DFT results

diffusion of the interstitial C along the Σ11 (113)[1-10] symmetric tilt grain boundary in fluorite NiSi2 by DFT-PBEsol (remark: not checked against measurements; some host atoms leave their sites in the lowest form) → segregation energy relative to the same defect in bulk NiSi₂ (negative = favourable) -2.03 eV